crystal & system & functional & remark & result \\
\hline
fourth intermediate in the aqueous cleavage of the Ge-N bond of GeF3-NHGe(OH)3 (a cluster model of the oxidised surface of a nitride of Ge) by H3PO4 & 3 further explicit waters, etchant at 1 mol/L, associative path; at this point: adduct & ωB97M-V/SMD//B3LYP-D4 & - & Wiberg bond index of the Ge–N bond to the leaving group 0.49; IAO-derived charge of the germanium center 1.79 e; IAO partial charge of the leaving nitrogen atom -0.88 e \\
amorphous InGaZnO$_{4}$ with 6.9 OH/nm² & reaction O-H* + O-SiHCl2* → (O)2SiHCl* + HCl (later ligand exchange; following O-H* + SiHCl3 → O-SiHCl2* + HCl; the grafted Si is bonded to one O of the surface), cell cross-section 1.16 nm² parallel to the surface & transition-state theory on RPBE//r²SCAN+rVV10 & r2SCAN+rVV10 missed its lab check on barriers; may be largely strain; one patch of a glass that a learned potential made & common logarithm of the reaction rate constant over the barrier (s⁻¹) at T = 100 °C 0.6; common logarithm of the reaction rate constant over the barrier (s⁻¹) at T = 200 °C 3.0; common logarithm of the reaction rate constant over the barrier (s⁻¹) at T = 300 °C 4.5; common logarithm of the reaction rate constant over the barrier (s⁻¹) at T = 400 °C 5.5 \\
bare monoclinic ZrO2(-111) & ordered monolayer of the thiol C12H23F3S (R-SH → RS* + H*, R = 12,12,12-trifluorododecyl, H* on a surface anion), 4.51 molecules per nm², 2 per cell & rev-vdW-DF2 & protons moved, so the layer isn't quite the equation's product & number of gauche torsions along the tails, N$_{g}$ 0 per cell; average number of bonds formed with the substrate 1.5 per molecule; average S–Zr bond length (molecule–surface) 2.91 Å \\
layered hexagonal (held flat) GaN with Zn on 12.5% of the cation sites and Sn on 12.5% of the cation sites & stress-free, one quasi-random Ga36Zn6Sn6N48 cell & r²SCAN+rVV10 & not checked against measurements & energy relative to the wurtzite-type (B4) structure 399.9 meV per formula unit \\
anatase-phase TiO$_{2}$ in which cerium replaces 1 of the titanium atoms in 16 formula units & under stress-free conditions & LDA & the same calculation in r2SCAN+rVV10 missed its lab check; the rutile cell can't hold a distortion that may lower it; these methods wrongly put other TiO2 phases below rutile & ΔE$_{tot}$ w.r.t. the rutile-type phase -21.1 meV per formula unit \\
interstitially dissolved sulfur just under the stepped (211) face of iridium & 1.4 S atoms/nm², lowest-energy site 2.15–4.3 Å below the surface & rev-vdW-DF2 & this method missed its lab check on pure metals; metastable, as a structure with a displaced host atom lies over 1 eV lower & ΔE$_{abs}$ of S vs. gas-phase H$_{2}$S − H$_{2}$ (negative = exothermic) 4.56 eV; relative energy (on-surface sulfur taken as zero) 7.10 eV \\
Ga-Zn-O in the amorphous phase (Ga:Zn at. ratio 1:2) & O atom (of those within 4 Å) whose 1s level changes most at an O vacancy (charge 0) & r2SCAN & such values missed their lab check; a learned potential made the glass; some sites include a lasting rearrangement of the glass & mean abs(C_Q) of ¹⁷O over 28 sites 3.60 MHz; minimum absolute nuclear quadrupole coupling constant C_Q of oxygen-17 among 28 sites 1.29 MHz; maximum absolute nuclear quadrupole coupling constant C_Q of oxygen-17 among 28 sites 5.95 MHz; 1σ variation over 28 sites in the unsigned ¹⁷O NMR quadrupolar coupling C_Q 1.24 MHz; mean magnitude of the ¹⁷O quadrupolar coupling constant C_Q over the 6 sites coordinated by 2 Ga and 1 Zn 4.72 MHz; mean magnitude of the ¹⁷O quadrupolar coupling constant C_Q over the 5 sites coordinated by 1 Ga and 2 Zn 4.42 MHz \\
amorphous-phase In$_{2}$O$_{3}$ & In atom (bonded to 4 O; to 5 O without the defect; 3.07 Å from the defect) at interstitial H (charge -1; as a hydroxyl; nearest metals In at 2.5 Å, In at 2.7 Å, In at 2.9 Å, In at 2.9 Å and In at 3.1 Å) & r2SCAN & such values missed their lab check, which had only other elements; a learned potential made the glass; the structure isn't a minimum in HSE06; it may ionize in a larger cell; metals trap two of the electrons, and in HSE06 such forms are almost never as stable as charge +1 & C_Q (e²qQ/h) of ¹¹⁵In -243 MHz; quadrupolar asymmetry parameter η$_{Q}$ 0.56 \\